Simulation summary

Q: What does SevenNet-l3i5 (machine-learned potential) give for MgSc3Ni2 (P4/mmm)?
A: The C44 is 24.75 GPa, the ν_VRH is 0.359, the longitudinal wave speed cL in a polycrystal is 4.853 km s⁻¹, the polycrystalline transverse sound velocity is 2.277 km s⁻¹ and the ΘD (elastic) is 287.9 K.

Task: estimate the DFT (PBEsol) result for the point defect Li_i (q = 0) in AcScTeO6 (P312) (pure-element reservoirs, 27-atom supercell).
Answer: ΔEf -0.92 eV

Task: estimate the DFT (PBEsol) result for a Fe5GaAl4(101) slab (P4/mmm) (8.4 Å slab).
Answer: work function φ 4.09 eV

Task: estimate the HSE06+D3(BJ) result for In4TeSe2S (Pm).
Answer: calculated band gap 1.22 eV

Q: What does hybrid DFT (HSE06) give for a Rh5Cu(101) slab (P4/mmm) (5.2 Å slab)?
A: The calculated band gap is 0.00 eV.

Task: estimate the HISS result for the (100) surface of KPbF2Br (Cmcm) (11.9 Å film).
Answer: electron affinity 1.91 eV

Task: estimate the DFT (PBEsol) result for SrMg2Ag (Cmcm).
Answer: volume per atom 26.1 Å^3/atom

Q: What does DFT (PBEsol) give for a neutral Al interstitial in Al7P2As3Sb2 (R3m) (56-atom cell, from the pure elements)?
A: The ΔEf is 2.19 eV.